UNi2B2C (I4/mmm), (001)-oriented surface, outermost layer UC, subsurface B and, on the other side, outermost layer B, subsurface 2 Ni by r2SCAN → average surface formation energy 2.14 J m-2, average tensile surface stress (τ_11 + τ_22)/2 1.2 N/m
ScRhAs (P-62m), (10-10)-oriented surface, outermost layer half a plane of Rh, subsurface As and, on the other side, outermost layer half a plane of Rh, subsurface ScRhAs by r2SCAN → average surface formation energy 1.53 J m-2, average tensile surface stress (τ_11 + τ_22)/2 2.3 N/m
VCrMnAl (F-43m), (100)-oriented surface, outermost layer CrMn, subsurface VAl and, on the other side, outermost layer VAl, subsurface CrMn by r2SCAN → average surface formation energy 2.13 J m-2, average tensile surface stress (τ_11 + τ_22)/2 1.1 N/m
Mg5In5Ga2 (C2/m), (001)-oriented surface, outermost layer Mg2In, subsurface InGa2 and, on the other side, outermost layer MgIn2, subsurface Mg2In by r2SCAN → average surface formation energy 0.64 J m-2, average tensile surface stress (τ_11 + τ_22)/2 1.5 N/m
BaRuZn2Ga (P4/mmm), (001) surface, ending in BaGa over RuZn2 and, on the other side, ending in RuZn2 over BaGa by r2SCAN → average surface formation energy 1.11 J m-2, average tensile surface stress (τ_11 + τ_22)/2 0.7 N/m
CuHg2GaTe4 (I-4), (001)-oriented surface, outermost layer CuHg, subsurface 2 Te and, on the other side, outermost layer 2 Te, subsurface HgGa by r²SCAN+rVV10 → average surface formation energy 0.68 J m-2, average tensile surface stress (τ_11 + τ_22)/2 0.8 N/m
In4As3P (Pmm2), (010)-oriented surface, outermost layer InAs, subsurface InP and, on the other side, outermost layer InAs, subsurface InAs and InP by r²SCAN+rVV10 → average surface formation energy 0.70 J m-2, average tensile surface stress (τ_11 + τ_22)/2 0.6 N/m
tetragonal strontium nickel tungstate, (001)-oriented surface, outermost layer Sr2O2, subsurface NiWO4 and, on the other side, outermost layer NiWO4, subsurface Sr2O2 by r²SCAN+U → average surface formation energy 1.33 J m-2, E − E_VBM of occupied surface states 0.69 eV, average tensile surface stress (τ_11 + τ_22)/2 1.7 N/m
ZrFeP (Pnma), (100) surface, ending in half a plane of Zr over Zr and, on the other side, ending in half a plane of Zr over Fe by r2SCAN → average surface formation energy 2.29 J m-2, average tensile surface stress (τ_11 + τ_22)/2 1.1 N/m
ThRu4P12 (Im-3), (211) surface, ending in P over ThRu (out of ThRu2) and P and, on the other side, ending in Ru (out of ThRu2) over P by r2SCAN → average surface formation energy 1.82 J m-2, average tensile surface stress (τ_11 + τ_22)/2 0.2 N/m
V2Fe3Ge2 (R3m), (01-15)-oriented surface, outermost layer V, subsurface Fe and Ge and, on the other side, outermost layer Ge, subsurface Fe and V by r2SCAN → average surface formation energy 2.65 J m-2, average tensile surface stress (τ_11 + τ_22)/2 1.9 N/m
Pt4Si (P4/nmm), (001)-oriented surface, outermost layer 2 Pt, subsurface Si and, on the other side, outermost layer 2 Pt, subsurface 2 Pt and Si by r2SCAN → average surface formation energy 1.92 J m-2, average tensile surface stress (τ_11 + τ_22)/2 3.6 N/m
IrIn2 (Fddd), (001) surface, ending in In over Ir and, on the other side, ending in 2 In over In by r2SCAN → average surface formation energy 0.94 J m-2, average tensile surface stress (τ_11 + τ_22)/2 1.4 N/m
MnCo4Ge6 (I-42m), (101)-oriented surface, outermost layer Co, subsurface Ge by r2SCAN → average surface formation energy 1.57 J m-2, average tensile surface stress (τ_11 + τ_22)/2 0.4 N/m
La3Ni3Si7 (Amm2), (001)-oriented surface, outermost layer Ni, subsurface 2 Si and, on the other side, outermost layer La, subsurface Si and Si by r2SCAN → average surface formation energy 1.50 J m-2, average tensile surface stress (τ_11 + τ_22)/2 0.8 N/m
platinum(II) sulfide (P42/m), (100)-oriented surface, outermost layer Pt, subsurface 2 S and, on the other side, outermost layer 2 S, subsurface 3 Pt by r2SCAN → average surface formation energy 1.44 J m-2, average tensile surface stress (τ_11 + τ_22)/2 0.4 N/m
Sr2Mn3Bi2O2 (I4/mmm), (112) surface, ending in half a plane of Mn over Sr, pattern: 1 of 2 that end so by r2SCAN → average surface formation energy 0.86 J m-2, average tensile surface stress (τ_11 + τ_22)/2 1.1 N/m
MgZr3C2 (P63/mmc), (10-11)-oriented surface, outermost layer Mg (out of MgZrC), subsurface Zr, ZrC (out of MgZrC), Zr, C, MgC (out of MgZrC) and Zr and, on the other side, outermost layer Zr (out of MgZrC), subsurface C, Mg (out of MgZrC), Zr, Zr, ZrC (out of MgZrC) and C by r2SCAN → average surface formation energy 1.86 J m-2, average tensile surface stress (τ_11 + τ_22)/2 1.5 N/m
Ba2MoO5 (P1), (001)-oriented surface, outermost layer O, subsurface MoO and, on the other side, outermost layer O, subsurface Ba, O and Ba by r2SCAN → average surface formation energy 0.50 J m-2, E − E_VBM of occupied surface states 1.02 eV, average tensile surface stress (τ_11 + τ_22)/2 0.2 N/m
Mn2GeS4 (Pnma), (010)-oriented surface, outermost layer S, subsurface Mn and, on the other side, outermost layer MnGeS2, subsurface S by r2SCAN → average surface formation energy 0.71 J m-2, unoccupied surface-state position below the conduction band edge 0.70 eV, average tensile surface stress (τ_11 + τ_22)/2 0.5 N/m
B2 LuCd, (111)-oriented surface, outermost layer Cd, subsurface Lu and, on the other side, outermost layer Lu, subsurface Cd by r2SCAN → average surface formation energy 1.33 J m-2, average tensile surface stress (τ_11 + τ_22)/2 0.8 N/m
YMgIn (P-62m), (11-21)-oriented surface, outermost layer MgIn, subsurface Y and, on the other side, outermost layer 2 In, subsurface 2 Y by r2SCAN → average surface formation energy 1.09 J m-2, average tensile surface stress (τ_11 + τ_22)/2 0.6 N/m
Bi6Ti3RuO18 (P1), (10-1)-oriented surface, outermost layer O, subsurface O, Bi, half a plane of O and Ti and, on the other side, outermost layer half a plane of O, subsurface Bi by r2SCAN → average surface formation energy 0.84 J m-2, average tensile surface stress (τ_11 + τ_22)/2 -0.4 N/m
Zr2WSi2 (P4/mbm), (110)-oriented surface, outermost layer half a plane of Si, subsurface Zr and, on the other side, outermost layer half a plane of Si, subsurface Zr2Si2 by r2SCAN → average surface formation energy 2.57 J m-2, average tensile surface stress (τ_11 + τ_22)/2 2.5 N/m
V5Mo2 (C2/m), (001) surface, ending in half a plane of V over V and Mo and, on the other side, ending in half a plane of V over Mo by r2SCAN → average surface formation energy 3.16 J m-2, average tensile surface stress (τ_11 + τ_22)/2 2.3 N/m
Sm3IrO7 (Pm), (12-1)-oriented surface, outermost layer O, subsurface O and O by r2SCAN → average surface formation energy 1.14 J m-2, average tensile surface stress (τ_11 + τ_22)/2 1.4 N/m
SrLaZn2Si2 (P-3m1), (0001)-oriented surface, outermost layer ZnSi, subsurface La and, on the other side, outermost layer Sr, subsurface ZnSi by r2SCAN → average surface formation energy 1.01 J m-2, average tensile surface stress (τ_11 + τ_22)/2 -0.6 N/m
tricalcium aluminate (I4/mmm), (103)-oriented surface, outermost layer O, subsurface Ca and, on the other side, outermost layer 2 O, subsurface Al and Ca by r2SCAN → average surface formation energy 1.31 J m-2, E − E_VBM of occupied surface states 0.37 eV, unoccupied surface-state position below the conduction band edge 0.78 eV, average tensile surface stress (τ_11 + τ_22)/2 1.8 N/m
half-Heusler ScNiBi (F-43m), (111)-oriented surface, outermost layer Bi, subsurface Ni and, on the other side, outermost layer Sc, subsurface Ni by r2SCAN → average surface formation energy 1.53 J m-2, average tensile surface stress (τ_11 + τ_22)/2 1.2 N/m
Ag2HgSnTe2S2 (Fmm2), (001) surface, ending in half a plane of Ag over 2 S and, on the other side, ending in half a plane of Ag over 2 Te by r²SCAN+rVV10 → average surface formation energy 0.38 J m-2, average tensile surface stress (τ_11 + τ_22)/2 -0.2 N/m
Ba4HfTi3O12 (I4mm), (100)-oriented surface, outermost layer HfTi3O8, subsurface Ba4O4 and, on the other side, outermost layer Ba4O4, subsurface HfTi3O8 by r2SCAN → average surface formation energy 1.14 J m-2, E − E_VBM of occupied surface states 0.97 eV, average tensile surface stress (τ_11 + τ_22)/2 2.0 N/m
HgCdTe2 (Cm), (001) surface, ending in Hg over Te and Cd and, on the other side, ending in Te over Hg, Te and Cd by r²SCAN+rVV10 → average surface formation energy 0.52 J m-2, average tensile surface stress (τ_11 + τ_22)/2 0.1 N/m